PBE gives a neutral C vacancy (next to 4 Ta and 2 W) in TaWC2 (Pmm2) (32-atom cell, from the pure elements) an E_form of 1.18 eV. LDA predicts that a sheet of In3GaTe4 (Pm) (1 layer) (remark: doubtful) has an E_vac − E_VBM of 5.49 eV. GFN1-xTB (tight binding) predicts that monoclinic In3AlGa2P3As3 (Cm) has a volume per atom of 24.1 Å³ per atom. In experiments on In0.5Al0.5N (alloy, wurtzite, P63mc), the optical gap is 2.56 eV (film, sputtered on sapphire, degenerate n-type 10^20-10^21 cm-3, Burstein-Moss shifted). HSE06@PBE gives a (010)-oriented orthorhombic ordered In0.5Al0.5N surface (Pmc21) (11.5 Å film) a calculated min. direct gap of 2.234 eV.